Calculated properties

We ran hybrid DFT (HSE06) on BaLa<sub>2</sub>Te<sub>4</sub> (Cmcm, orthorhombic) and found that its calculated widest gap in the density of states around E<sub>F</sub> is 1.357 eV and its calculated gap between the highest occupied and lowest unoccupied levels is 1.357 eV. We ran RS-DDH on Tl-site Cd (Cd<sub>Tl</sub>) in F<sub>6</sub>TaTl (R-3, rhombohedral) (1/4 substitution) (remark: doubtful) and found that its calculated widest gap in the density of states around E<sub>F</sub> is 3.555 eV.